When thermal ALD of NbSi2 on Si-terminated NbSi2(10-12) from NbCp(CO)4, then SiH4, then H2 (doses: 10 Pa for 2 s then 100 Pa for 10 s then 100 Pa for 10 s, with 5 s purges) is calculated with a mean-field microkinetic model on RPBE//rev-vdW-DF2 (worse than guessing on published processes) (remark: this model missed its lab check; the model has no sink for the precursor's carbon, so any that stays limits growth; saturation is unsure, as dense layers rebuild the surface; no growth of NbSi2; that may be false, as this functional puts deposition too far uphill), the net GPC (Nb, 100 °C) is 0.00 atoms/nm², the net GPC (Si, 100 °C) is 0.00 atoms/nm², the net GPC (Nb, 200 °C) is 0.00 atoms/nm², the net GPC (Si, 200 °C) is 0.00 atoms/nm², the net GPC (Nb, 300 °C) is 0.00 atoms/nm² and the net GPC (Si, 300 °C) is 0.00 atoms/nm².